{"compound": "BaCdO2", "space_group": "P4/mmm, #123", "method": "DFT-LDA", "B_0 [GPa]": 104}